When Al substitutional for Si at the C11b WSi2 (211) twin boundary (Si substitutional site, 3.4 Å off the boundary plane, 1 solute/0.85 nm²) is calculated with DFT (r2SCAN) (remark: not checked against measurements), the solute segregation energy, referenced to a substitutional site in bulk WSi2 (negative values favour segregation) is 0.18 eV.